Computed values

crystal; case; method; lowest Hirshfeld spin population on one methylamido ligand; highest Hirshfeld spin population on one methylamido ligand
gaseous YH(NHMe)2⁺; doublet, cation of: hydridobis(methylamido)yttrium; ωB97X-D3(BJ); 0.05; 0.93